CoNiB (space group Fmmm) | SevenNet-l3i5 (machine-learned potential) | compression modulus 245 GPa
IrCo2Ag (space group Pmmm) | DFT (PBEsol) | compression modulus 182 GPa
BiSbSTe2 (space group R3m) | MACE-MPA-0+D3(BJ) (machine-learned potential) | compression modulus 44 GPa
FeCo4 (space group Immm) | PET-OMat-S (machine-learned potential) | compression modulus 175 GPa